Simulation summary

Crystal & Case & Theory & Remark & Optical permittivity along a & Optical permittivity along b & Optical permittivity along c \\
\hline
perovskite SrTiO3 with 1 Mg for Ti and 2 Nb for Ti in 8 formula units & lowest arrangement found, stress-free, space group P1, pseudocubic axes a ≤ b ≤ c & PBEsol & the same calculation in PBEsol on the r2SCAN+rVV10 structure missed its lab check; its symmetry isn't settled & 5.67 & 5.65 & 5.58 \\